Formula & System & Functional & Quadrupole coupling eQVzz/h of ³³S [MHz] & Net spin on the atom (in its Voronoi cell) [electrons] \\
\hline
monoclinic HfO$_2$ & pair made of a sulfur dopant on an oxygen site and a carbon dopant on an oxygen site, charge +1, spin 1/2, on the O site with 3 Hf at a mean 2.08 Å and the O site with 3 Hf at a mean 2.08 Å, about C1 symmetry, nucleus: S with 1 C at 1.72 Å and 4 Hf at 2.42 to 3.06 Å, part of the defect, 1.72 Å from the atom with the most spin & r²SCAN on HSE06 geometries & -22.5 & 0.109 \\